First-principles data

Calculations on the reaction Al-O-H* + SiH(NMe2)3 → Al-O-SiH(NMe2)2* + HNMe2 (next cycle's ligand exchange; following O-H* + AlMe3 → O-AlMe2* + CH4 and then O-AlMe2* + H2O → O-AlMe(OH)* + CH4 and then O-AlMe(OH)* + H2O → O-Al(OH)2* + CH4; the grafted Al is bonded to one O and one OH of the surface) on α-cristobalite SiO2(101) with a single-silanol surface concentration of 4.9 × 10¹⁴ cm⁻² (A_cell = 1.63 nm²) with r2SCAN+rVV10 (remark: the starting surface has a lower form) yield a newly formed Si–O bond distance in the final state of 1.64 angstrom and a newly formed H–O bond distance in the final state of 0.98 angstrom.
With r2SCAN+rVV10, we obtain for the etch step (*N)2Si(OH)2 + H2O(g) → (*N)Si(OH)3 + *NH (H2O breaking the Si-N back bond; once the site has reacted with 1 H2O; the site also has a dative bond to *NH2) on β-Si3N4(0001) with OH and NH coverages of 6.0 and 6.0 nm⁻² (A_cell = 1.50 nm²) (remark: includes the relief of any strain from the step before; other bonds change too; the surface is metastable, as it has a lower form) a newly formed Si–O bond distance in the product state of 1.63 angstrom and a newly formed N–H bond distance in the product state of 1.02 angstrom.